* Yb2LuNbO6 in #146: DFT (r2SCAN) electronic dielectric permittivity ε_el (r2SCAN meta-GGA) 12.40
* Ta3BN in #62: DFT-PBE volume 13 Å³ per atom
* Sr2Bi2O2Se3 in #12: hybrid DFT (HSE06) computed minimum direct band gap 1.75 eV
* Ge4As2Te7 in #166: hybrid DFT (HSE06) computed E_g 0.3 eV
* BaSrCo2O5 in #127: r2SCAN+U volume 14 Å³ per atom
* Ti2Al in #194: DFT (r2SCAN) computed E_g 0.0 eV
* BaAsCl in #62: DFT-PBE total magnetic moment per atom 0.0 μB per atom
* MnVSiO4 in #74: r2SCAN+U ρ_calc 4.60 g/cm3, energy above the lowest-energy combination of other phases 20 meV/atom
* ThTe in P63/mmc: DFT (r2SCAN) modulus of rigidity 32 GPa, Young's modulus E 85 GPa
* Nd2Sn3Sb5 in #139: r2SCAN+rVV10 (remark: 4f moments left out) total magnetic moment per atom 0.0 μB per atom
* KSb2 in #12: hybrid DFT (HSE06) computed minimum direct band gap 1.00 eV
* Ca3AlSb3 in #64: r2SCAN+rVV10 total magnetic moment per atom 0.0 μB per atom